Pb₂SiC₃ in P3m1, #156 by r2SCAN+rVV10 (remark: doubtful: it includes the strain energy of another functional's geometry) -> enthalpy of formation 1.1 eV/atom
LaTaAs in P4/nmm, #129 by PET-MAD-S 1.6 (machine-learned potential) -> enthalpy of formation -0.9 eV/atom